{"compound": "tetragonal rutile VO2", "method": "DFT-PBEsol", "crystallographic density D_x [g/cm³]": 4.763, "average nearest-neighbor distance [Å]": 1.907, "a-axis length [Å]": 4.540, "cell parameter along the c axis [Å]": 2.806, "mean distance between the vanadium site and the 6 closest atoms [Å]": 1.911, "measured": "density = 4.65 g/cm³ (C4 (rutile type)), a = 4.53, c = 2.869 Å (rutile, tetragonal high-temperature phase)"}
{"compound": "GaSn3", "space_group": "Fm-3m", "method": "DFT (LDA)", "formation energy [eV atom⁻¹]": 0.1}